Within optB86b-vdW, MgNY3 [No. 221] (remark: doubtful: the average over energy may be far from the value at the Fermi level itself, and can even change the other way) is found to have a density of states within about 0.2 eV of the Fermi level of 1.046 states/eV per atom.
Within HSE06, TiMoN [P4/nmm] is found to have a density of states within about 0.2 eV of the Fermi level of 0.381 states/eV per atom, a shear modulus (Hill average) of 151.1 GPa, a Young's modulus (Hill average) of 383.2 GPa, an elastic constant C11 of 501.9 GPa, an elastic constant C12 of 88.83 GPa and an elastic constant C13 of 201.1 GPa.
GaMn5 [No. 65] was studied in PBEsol, where its density of states within about 0.2 eV of the Fermi level equals 0.994 states/eV per atom, its spin polarisation near the Fermi level equals 38.50 %, its shear modulus (Hill average) equals 101.5 GPa, its Young's modulus (Hill average) equals 264.8 GPa, its largest spin moment on one atom equals 2.633 μB and its Poisson's ratio (Hill average) equals 0.304.
Al2As4PSb3 [No. 160] was studied in HSE06, where its density of states within about 0.2 eV of the Fermi level equals 0.274 states/eV per atom.
Within HSEsol, Fe2MnTi3 [No. 123] (pressure: 8 GPa) is found to have a density of states within about 0.2 eV of the Fermi level of 0.226 states/eV per atom, a spin polarisation near the Fermi level of -37.66 % and a largest spin moment on one atom of 1.127 μB.
NbSe4 [No. 124] was studied in r2SCAN, where its density of states within about 0.2 eV of the Fermi level equals 0.249 states/eV per atom.
antiperovskite AlCGd3 was studied in r2SCAN-L, where its density of states within about 0.2 eV of the Fermi level equals 0.421 states/eV per atom, its spin polarisation near the Fermi level equals -19.25 % and its largest spin moment on one atom equals 6.790 μB.
Within HSEsol, CrSi2-type Ge2Ta ([0001]–[1-100] shear strain: +2.25%) is found to have a density of states within about 0.2 eV of the Fermi level of 0.305 states/eV per atom, an energy relative to the unstrained cell of 3.022 meV/atom and a shear stress of 2.750 GPa.
Within r2SCAN+SOC, CuGa2Pt4Y [No. 123] (cell parameters taken from YRh4CuGa2) is found to have a density of states within about 0.2 eV of the Fermi level of 0.518 states/eV per atom.
Within PBEsol, Cu2MgSr [No. 194] (cell parameters taken from MgLaCu2) is found to have a density of states within about 0.2 eV of the Fermi level of 0.464 states/eV per atom.
Co4MgZr [No. 216] was studied in PBEsol+SOC, where its density of states within about 0.2 eV of the Fermi level equals 1.280 states/eV per atom, its largest spin moment on one atom equals 1.028 μB and its largest orbital moment on one atom, in size equals 0.073 μB.
Within r2SCAN, AuSn [No. 139] is found to have a density of states within about 0.2 eV of the Fermi level of 0.427 states/eV per atom, a Drude plasma energy (mean over directions) of 9.237 eV, a Drude plasma energy (in the basal plane) of 9.342 eV, a Drude plasma energy (along c) of 9.023 eV, a resistivity times mean free path, ρλ (mean over directions) of 7.891 10⁻¹⁶ Ω m² and a resistivity times mean free path, ρλ (in the basal plane) of 7.697 10⁻¹⁶ Ω m².
AlBCr2 [No. 194] was studied in mBEEF, where its density of states within about 0.2 eV of the Fermi level equals 0.696 states/eV per atom.
Ni2Ge [P63/mmc] was studied in LDA, where its density of states within about 0.2 eV of the Fermi level equals 0.609 states/eV per atom.
Within LDA, PtZr [No. 51] is found to have a density of states within about 0.2 eV of the Fermi level of 0.792 states/eV per atom and a mean Fermi velocity of 4.241 10⁵ m/s.
Within HSE06, AuIn2 [Fm-3m] (+0.5% biaxial strain in the (110) plane) is found to have a density of states within about 0.2 eV of the Fermi level of 0.306 states/eV per atom, a mean Fermi velocity of 13.80 10⁵ m/s, an energy relative to the unstrained cell of 0.275 meV/atom and a mean in-plane stress, positive in tension of 0.294 GPa.